{"formula": "Al5In2Sb7", "sg": "I-4m2", "xc": "HSE06", "computed widest gap near the Fermi level [eV]": 1.553, "computed gap between filled and empty levels [eV]": 1.553}